Compound & Symmetry & System & Theory & Remark & Result \\
\hline
transition state of the gas-phase silylation Ni(Me-amd)2 + Si2H6 → Ni(Me-amd)(SiH3) + SiH3N(C(CH3)(NCH3))(CH3) & - & triplet path; Me-amd: N,N'-dimethylacetamidinate & ωB97X-D3(BJ) & - & magnitude of the imaginary frequency 121 cm-1; Ni-Si distance (additional bond between the two reactants) 2.22 Å; Ni-Si Mayer bond order (additional bond between the two reactants) 0.54; Ni-H distance (additional bond between the two reactants) 1.69 Å; Ni-H Mayer bond order (additional bond between the two reactants) 0.47; total Hirshfeld charge on the first reactant's atoms 0.09 e \\
amorphous mixed oxide of indium, gallium and zinc in the atomic proportions 2:1:1 & - & O atom (of a hydroxyl; neighbours Ga at 1.94 Å (which has 4 O), Zn at 2.19 Å (5 O), Zn at 2.31 Å (4 O); H at 0.973 Å; 0.97 Å from the defect) at interstitial H (charge +1; as a hydroxyl; nearest metals Zn at 2.4 Å, Ga at 2.5 Å, In at 2.7 Å, Zn at 2.8 Å and Ga at 3.1 Å) & LAK with a full core hole on r2SCAN geometries & such values missed their lab check; a learned potential made the glass & shift of the onset of the O K-edge absorption (relative to the same atom without the defect) 1.71 eV; shift of the centroid of the O K-edge absorption (relative to the same atom without the defect) 0.71 eV \\
tungsten silicide (WSi$_{2}$) & I4/mmm & Y solute, Δμ$_{i}$ ≤ 0 and vacancy E$_{f}$ ≥ 0 as the only bounds on the rich limits, no limits from other compounds & r²SCAN & this method missed its lab check; may not be converged with the cell's size; this route is in doubt & equilibrium activation energy of diffusion by W vacancies, from its most stable site (W-rich) 9.06 eV; equilibrium activation energy of diffusion by W vacancies, from its most stable site (Si-rich) 8.13 eV \\
amorphous mixed oxide of indium, gallium and zinc in the atomic proportions 1:4:1 & - & O atom (bonded to 3 In; 3.96 Å from the defect) at an O vacancy (charge 0; the missing O was bonded to 3 Ga; nearest metals Ga at 1.4 Å, Ga at 1.7 Å, Ga at 2.0 Å, Ga at 3.3 Å and Ga at 3.7 Å) & r²SCAN & not checked against measurements; a learned potential made the glass; includes a lasting rearrangement of the glass; with the core hole its sign may differ & initial-state O 1s binding-energy shift (relative to its element's mean in the defect-free film) -0.66 eV; initial-state O 1s binding-energy shift (relative to the same atom without the defect) 0.13 eV \\